First-principles data

Q: What does DFT-r2SCAN give for Ti3Zn [Pm-3n]?
A: The slope of ln(magnetic moment) vs. ln(volume) is 4.73 and the bulk modulus is 114 GPa.